intermediate formed during Cd–Se scission of the CdSe model cluster Cd(OH)(H2O)2-SeH by aqueous HF, 3 further explicit waters, etchant at 1 mol/L, a path on which the metal first binds the new group; at this point: with the bond whole and a new group other than water on the metal
functional: ωB97M-V/SMD//B3LYP-D4
Wiberg index of the scissile Cd–Se bond to the leaving group: 0.47
IAO partial charge of the central Cd: 1.46 e
IAO charge on the leaving Se: -0.74 e
WBI of the newly formed Cd–F bond: 0.11